| Crystal | Symmetry | Case | Theory | Remark | Result |
|---|---|---|---|---|---|
| amorphous In-Ga-Zn-O (In:Ga:Zn = 2:2:1) | - | In atom (bonded to 6 O at 2.06 to 2.43 Å), defect-free, quenched sample 6 | r2SCAN with semicore states | such values missed their lab check, which had only other elements; a learned potential made the glass | quadrupole coupling C_Q of ¹¹⁵In -285 MHz |
| Ge-I | - | point defect La_Ge, in the growth that favours it most, with chemical potentials relative to the elements of -2.26 eV for La and 0 eV for Ge | r2SCAN with HSE06 band edges | an unsure finite-size correction; not converged with the cell's size; not checked against measurements | formation energy with Fermi level at valence band top (charge +1) 2.69 eV; formation energy with Fermi level at valence band top (charge 0) 3.08 eV; formation energy with Fermi level at valence band top (charge -1) 3.49 eV; formation energy with Fermi level in mid gap 3.07 eV |
| wurtzite AlN | - | point defect Fe_Al, charge -1, 4 unpaired electrons, no free-carrier scattering, 1e20 defects/cm³ | r2SCAN + T-matrix and Boltzmann transport | this method missed its lab check on dopants that give free carriers; leaves out scattering by the defect's spin or reorientation | mean phonon-defect scattering rate from the mass change alone (2 THz) 0.14 ns⁻¹; mean phonon-defect scattering rate from the mass change alone (3 THz) 0.87 ns⁻¹; mean phonon-defect scattering rate from the mass change alone (4 THz) 3.7 ns⁻¹; mean phonon-defect scattering rate from the mass change alone (6 THz) 53 ns⁻¹; mean phonon-defect scattering rate from the mass change alone (8 THz) 53 ns⁻¹; mean phonon-defect scattering rate from the mass change alone (12 THz) 41 ns⁻¹ |
| Mo(110) whose terrace holds 8.0 F atoms per nm² | - | etch step *MoOF + *F → MoOF2(g) (the Mo is an adatom, and takes F from the terrace), 1.12 nm² cell | RPBE//r2SCAN+rVV10 | not checked against measurements; other bonds change too | reaction energy (to the adsorbed products, before desorption) 0.32 eV |
| cubic C | Fd3̄m, cubic | As substituting for C at an intrinsic stacking fault (ISF) on (111), charge +1, relative to its site in the bulk | PBEsol on rescaled r2SCAN geometries (VASP) | not checked against measurements | site energy (0.3 Å from the fault's middle, in hexagonal stacking) -0.438 eV; site energy (1.8 Å from the fault's middle, in hexagonal stacking) -0.265 eV |
| protolytic equilibrium [GaF₃(H₂O)₃] ⇌ [GaF₃(OH)(H₂O)₂]⁻ + H⁺ in aqueous medium | - | - | PBE0-D3(BJ)/SMD//B3LYP-D4 with 12 explicit outer waters | the same calculation in ωB97M-V/SMD missed its lab check; the method's mean absolute error on like measurements is 2.2 log units | pKa at 25 °C 8.0 |
| SiI₄/Si(100)-p(2×2), clean surface with buckled dimers | - | coverage 0.85 per nm², reacted: split into SiI2 (on Si) and 2 × I (on Si), 2 I-Si bonds opened | rev-vdW-DF2//r2SCAN+rVV10 | the same calculation in r2SCAN+rVV10 missed its lab check; other products may be lower | reactive adsorption energy from the gas (negative if exothermic) -3.83 eV |
| a free-standing (011) film of 8 cation layers cut from monoclinic (P21/c) HfO2 | - | with 3 HCl taken up on each face per 37 Å² cell | r2SCAN+rVV10 | not checked against measurements | change from the bulk in the spacing between cation layers 1 and 2 (counted from the surface, mean of both faces) 0.6 %; change from the bulk in the spacing between cation layers 2 and 3 (counted from the surface, mean of both faces) -0.7 %; change from the bulk in the spacing between cation layers 3 and 4 (counted from the surface, mean of both faces) 1.6 %; change from the bulk in the spacing between cation layers 4 and 5 (counted from the surface, mean of both faces) -0.1 % |
| isolated Mo adatom on one Re layer pseudomorphic with Ru(0001) | - | - | RPBE | the same calculation in r2SCAN+rVV10 missed its lab check on metal adatoms; the added element's arrangement is assumed | adsorption energy from the free atom (negative if bound) -4.968 eV |
| a-InGaZnO₄ obtained at a quenching rate of 3 K ps⁻¹ | - | O atom (bonded to 1 In, 1 Ga and 1 Zn; 2.63 Å from the defect) at an O vacancy holding one H (charge +1; as H on metal; the missing O was bonded to 1 In, 1 Ga and 2 Zn; nearest metals Ga at 1.9 Å, Zn at 2.1 Å, Zn at 2.5 Å, In at 2.6 Å and Ga at 3.5 Å) | HSE06 on r2SCAN geometries | such values missed their lab check; a learned potential made the glass | quadrupole coupling C_Q of ¹⁷O 6.34 MHz |
| amorphous organosilicate dielectric (SiCOH) averaging 0.33 methyl groups per silicon atom (simulated as Si₃₀C₁₀O₅₅H₃₀) | - | reaction Si-O + H2 → Si-H + H-O of one molecule with one Si-O bond, at one 1.6 Å bond picked as typical, with the attacked Si bonded to 4 O, and the leaving O to 2 Si at an angle of 164° to the bond | r2SCAN+rVV10 | the glass is a bond-switching model | zero-point correction to the energy of the molecule beside the bond before it reacts (relative to the free gas and the empty glass) 0.07 eV; zero-point correction to the transition-state energy (relative to the free gas and the empty glass) 0.14 eV; zero-point correction to the reaction energy (from the free gas and the empty glass) 0.26 eV |
| monoclinic indium aluminum nitride InAl₇N₈ | Cm, monoclinic | point defect Feᵢ, an ordered alloy, with the pure elements as reservoirs | r2SCAN with HSE06 band edges | a lower state may be missing; not checked against measurements | formation energy with Fermi level in mid gap 4.82 eV; most stable charge with Fermi level in mid gap 2 e |
| polar orthorhombic ZrO₂ (space group 29) with cation-site La at 6.25% and compensating O vacancies on 1.56% of the O sublattice | - | stress-free, one quasi-random Zr30La2O63 cell, single domain, axis 1 the long one and 3 along the polarization as counted from fluorite | LDA | not checked against measurements | piezoelectric constant e33 -1.83 C/m²; piezoelectric constant e31 -1.10 C/m²; piezoelectric constant e32 -1.72 C/m²; piezoelectric constant e15 -0.17 C/m²; piezoelectric constant e24 0.74 C/m² |
| dissociation of adsorbed SiHCH₃ into adsorbed CH₃ and SiH on Si-terminated hexagonal MoSi₂(101̄1) | - | - | rev-vdW-DF2 | this method missed its lab check | activation barrier from the adsorbed reactant 1.11 eV |
| Ba-alloyed SrTiO₃ perovskite with 2 Ba on the Sr sublattice per 8 formula units | - | one quasi-random cell, stress-free, space group Cm, pseudocubic axes a ≤ b ≤ c | LDA | not checked against measurements; its symmetry isn't settled | lattice constant a 3.876 Å; lattice constant b 3.880 Å; lattice constant c 3.880 Å; volume per formula unit 58.36 Å³; mean bond angle at the anions that join octahedra 176.9 degrees |
| gaseous Hf(CF3)Cl3⁻ | - | doublet, anion of: trichloro(trifluoromethyl)hafnium | ωB97X-D3(BJ) | - | zero-point energy 0.417 eV; lowest harmonic wavenumber 34 cm-1; highest harmonic wavenumber 1160 cm-1 |
| cubic Mo₃Al intermetallic | Pm3̄n, cubic | point defect Clᵢ | r2SCAN + defect scattering theory | not checked against measurements | residual resistivity in the dilute limit 44.4 μΩ cm per at.% |
| an isolated pair of neutral Mg and Ta atoms | - | lowest electronic state found, classical scattering by the repulsive part of the potential, Mg striking Ta at rest, by laboratory energy | scalar-relativistic r2SCAN | not checked against measurements | nuclear stopping cross section (at 113 eV) 90.5 eV Å²; nuclear stopping cross section (at 340 eV) 158 eV Å²; nuclear stopping cross section (at 1134 eV) 269 eV Å²; nuclear stopping cross section (at 3403 eV) 407 eV Å² |
| TMS-functionalized α-cristobalite SiO₂(101) with 2.4 O-TMS and 2.4 OH per nm² | - | C atom (in C5H8O2; bonded to 2 C and O) of reacted acetylacetone (enol) (turned into C6H11O2 (with CH3 from the slab, on Si)), coverage 0.61 per nm² | HSE06 ΔSCF on r2SCAN+rVV10 geometries | its lab check passed, but had no case like this; one of several forms of this termination; other products may be lower | core-level C 1s binding energy (from the vacuum level of the adsorbate-free surface, calibrated to one measured line) 290.78 eV |
| dissociative attachment process e + CH₂CHO → O⁻ + C₂H₃ in the gas phase | - | parent molecule: vinoxy radical | B2GP-PLYP-D3(BJ)//ωB97X-D3(BJ) | not checked against measurements | thermochemical threshold energy at 0 K 4.00 eV |
| Ir | Fm-3m | in biaxial tension in (110), equal strains in the plane, free along its normal | r²SCAN | past the first instability in r2SCAN | strain energy (at 8% biaxial strain) 363.3 meV/atom; strain energy (at 10% biaxial strain) 531.5 meV/atom; strain energy (at 12% biaxial strain) 715.4 meV/atom; strain energy (at 14% biaxial strain) 908.2 meV/atom; strain energy (at 16% biaxial strain) 1102.3 meV/atom; strain energy (at 18% biaxial strain) 1291.9 meV/atom |
| gaseous GeF4(thf)⁺ | - | doublet, in loosely held pieces, cation of: tetrafluoro(tetrahydrofuran)germanium | ωB97X-D3(BJ) | - | shortest Ge-F distance 1.684 Å; Ge-O distance 4.121 Å |
| SiO₂ layer on the (001) surface of silicon | - | O vacancy (charge 0; 3.9 Å into the amorphous SiO2 from the interface; nearest its centre are Si at 1.2 Å, Si at 1.2 Å and O at 2.4 Å) in a stack | PBEsol on HSE06 geometries | atoms' shifts narrowly missed their lab check; one small model of the interface | initial-state Si 2p binding-energy shift caused by the defect (one atom 3.5 Å from the defect's centre) 0.08 eV; initial-state O 1s binding-energy shift caused by the defect (one atom 3.5 Å from the defect's centre) 0.04 eV; initial-state O 1s binding-energy shift caused by the defect (one atom 3.6 Å from the defect's centre) -0.01 eV; initial-state Si 2p binding-energy shift caused by the defect (one atom 3.7 Å from the defect's centre) -0.01 eV; initial-state O 1s binding-energy shift caused by the defect (one atom 3.9 Å from the defect's centre) -0.12 eV; initial-state Si 2p binding-energy shift caused by the defect (one atom 4.0 Å from the defect's centre, the lower in value of 2 sorts there) -0.03 eV |
| SrTiO₃ crystallized in a perovskite lattice | - | (001) film at -3% biaxial strain, space group I4cm, pseudocubic axes a ≤ b, single domain at 0 K and fixed strain | GGA-PBEsol | the same calculation in r2SCAN+rVV10 missed its lab check; the cell is polar, so this may be a frozen ferroelectric's response; omits the quantum motion that keeps real SrTiO3 non-polar | permittivity between fields of ±1 MV/cm (normal to the film) 36.8; polarization induced by 1 MV/cm (normal to the film, in the stiffer sense) 2.98 μC/cm²; energy density stored at 1 MV/cm (normal to the film, in the stiffer sense) 1.47 J/cm³ |
| wurtzite GaN co-doped with Sr (4.17% of cation sites) and Hf (4.17% of cation sites) | - | stress-free, one quasi-random Ga44Sr2Hf2N48 cell, single domain | r2SCAN+rVV10 | this method missed its lab check | piezoelectric constant d33 4.0 pm/V; piezoelectric constant d31 -1.9 pm/V; piezoelectric constant d15 -3.8 pm/V; piezoelectric constant d33,f of a clamped film (along c) 2.85 pm/V |
| Sr atom dissolved interstitially in amorphous Al₂O₃ | - | charge +2, mean over cells | r2SCAN+rVV10 on r2SCAN geometries | not checked against measurements; a learned potential made the glass; a lower path may be missing | barrier to migrate 10 Å from its lowest site 4.12 eV |
| an O vacancy in a stack of amorphous HfO2 between TiN(001) electrodes with 5.2 more O per nm² | - | 8.0 Å from the electrode's outer plane at interface 2, in the amorphous HfO2, at a site bonded to 4 Hf, 8.6×10¹³ per cm² | HSE | one site in one model; only metastable here | charge state at the electrode's Fermi level 2 e; number of Bader electrons that the electrode gains from the defect 0.70; shortest distance across the vacancy, Hf-Hf 3.46 Å |
| layered hexagonal polymorph of AlN (kept unbuckled) with indium on 8.33% of all metal sites and every other basal plane left dopant-free | - | stress-free, Al44In4N48 cell | HSE06 on r2SCAN+rVV10 geometries | not checked against measurements | highest filled level relative to the wurtzite phase's (aligned at the anions) 1.03 eV; lowest empty level relative to the wurtzite phase's (aligned at the anions) 0.34 eV |
| sapphire (Al₂O₃) | - | point defect Mg_Al, charge +1, spin 1, about C1 symmetry, nucleus: Mg with 6 O at 1.94 to 2.36 Å, part of the defect, 2.36 Å from the atom with the most spin | HSE | the isotropic part lacks core polarization | principal ²⁵Mg hyperfine value (smallest in size) 0.40 MHz; principal ²⁵Mg hyperfine value (middle in size) 1.29 MHz; principal ²⁵Mg hyperfine value (largest in size) 1.33 MHz |
| breaking of the Si–Cl bond in SiCl(OH)₂-Cl by aqueous OH⁻ | - | 3 further explicit waters, etchant at 1 mol/L, an alternative to the lowest path found, associative path | ωB97M-V/SMD//B3LYP-D4 | this method missed its lab check | Gibbs energy barrier at 25 °C (largest rise from the reactants or any minimum reached first) 50.3 kJ/mol |
| dual cation-doped m-ZrO₂ (P21/c) with Al on 6.25% and Ga on 6.25% of cation sites and charge-compensating vacancies on 3.12% of O sites | - | stress-free, one quasi-random Zr28Al2Ga2O62 cell | LDA | not checked against measurements | mean optical permittivity 5.08 |
| polar orthorhombic (Pca21) Hf0.5Zr0.5O2 with Y on 3.12% of the cation sites and H on 1.56% of the anion sites | - | stress-free, one quasi-random Zr16Hf15YO63H cell | r2SCAN+rVV10 | - | volume per cation site 33.64 Å³; mean polar displacement of the anions from their fluorite sites 0.283 Å |